DFT results

Crystal  Symmetry  System  Theory  Result
Na2CsAs  Pmmn  -  MACE-MPA-0 (machine-learned potential)  formation energy -0.4 eV per atom
Mg2RhAl3  R-3m  at 20 GPa  DFT (r2SCAN)  volume 14 Å³ per atom